Calculated properties

HSE06 ΔSCF on r2SCAN+rVV10 geometries predicts that a C atom (in a molecule with no bond to the surface; bonded to 2 F and C; one of 2 alike) of intact adsorbed hexafluorobutadiene on amorphous SiO2 with 4.1 OH per nm² (coverage 0.69 per nm²) (remark: its lab check passed, but had no case like this; one small patch, and a learned potential made the glass; the surface is metastable, as it has a lower form) has a C 1s BE (vs. E_vac of the adsorbate-free surface, one-point calibration to experiment) of 295.64 eV.